{"compound": "CaRh3Ga2", "space_group": "P6/mmm", "method": "r2SCAN", "density [g/cm³]": 7.91, "energy above competing phases [meV/atom]": 3, "cohesive energy [eV/atom]": 4.70, "states at Fermi level [per eV per atom]": 0.51}
{"compound": "MgAl2SiN4", "space_group": "I-42m", "method": "r2SCAN+rVV10", "density [g/cm³]": 3.22, "energy above competing phases [meV/atom]": 42, "cohesive energy [eV/atom]": 5.67}
{"compound": "Ba2AgGa7", "space_group": "P-4m2", "system": "spin-paired calculation", "method": "r2SCAN", "density [g/cm³]": 6.40, "cohesive energy [eV/atom]": 3.15, "states at Fermi level [per eV per atom]": 0.336}
{"compound": "TaOs3", "space_group": "P63/mmc", "method": "r2SCAN", "density [g/cm³]": 20.94, "energy above competing phases [meV/atom]": 72, "cohesive energy [eV/atom]": 8.20, "states at Fermi level [per eV per atom]": 1.27}
{"compound": "Ba2MgFe2B2P4O18", "space_group": "P1", "method": "r2SCAN+U", "density [g/cm³]": 3.99, "energy above competing phases [meV/atom]": 10}
{"compound": "BaSr2Y2Cu2PtO10", "space_group": "Cm", "method": "r2SCAN+U+rVV10", "density [g/cm³]": 6.60, "energy above competing phases [meV/atom]": 13}
{"compound": "AgIn3As2S2", "space_group": "P-4m2", "method": "r2SCAN", "density [g/cm³]": 5.21, "energy above competing phases [meV/atom]": 27, "cohesive energy [eV/atom]": 3.18}
{"compound": "Nb2MoO6", "space_group": "P2/c", "method": "r2SCAN+U", "density [g/cm³]": 5.84, "energy above competing phases [meV/atom]": 72}
{"compound": "LiCuIn2S4", "space_group": "I-4", "method": "r2SCAN+rVV10", "density [g/cm³]": 4.11, "energy above competing phases [meV/atom]": 5, "cohesive energy [eV/atom]": 3.79}
{"compound": "LiAgGaF5", "space_group": "C2/c", "method": "r2SCAN", "density [g/cm³]": 4.61, "energy above competing phases [meV/atom]": 7, "cohesive energy [eV/atom]": 4.02}
{"compound": "Li2CaSiO4", "space_group": "I-42m", "method": "r2SCAN+rVV10", "density [g/cm³]": 3.00, "energy above competing phases [meV/atom]": -26, "cohesive energy [eV/atom]": 5.66}
{"compound": "Hg3CdS4", "space_group": "P-43m", "method": "r2SCAN+rVV10", "density [g/cm³]": 6.87, "energy above competing phases [meV/atom]": 35, "cohesive energy [eV/atom]": 2.33}
{"compound": "HoMnSn2", "space_group": "P21/m", "method": "r2SCAN", "density [g/cm³]": 7.95, "energy above competing phases [meV/atom]": 181, "states at Fermi level [per eV per atom]": 0.50}
{"compound": "Hf2Zr2O", "space_group": "P4/mmm", "method": "r2SCAN", "density [g/cm³]": 9.98, "energy above competing phases [meV/atom]": 55, "cohesive energy [eV/atom]": 6.55, "states at Fermi level [per eV per atom]": 0.67}
{"compound": "PbMg2F6", "space_group": "P4/mmm", "method": "r2SCAN", "density [g/cm³]": 4.94, "energy above competing phases [meV/atom]": 41, "cohesive energy [eV/atom]": 4.65}
{"compound": "SrAg2Se2", "space_group": "P-3m1", "method": "r2SCAN", "density [g/cm³]": 6.17, "energy above competing phases [meV/atom]": 1, "cohesive energy [eV/atom]": 3.55}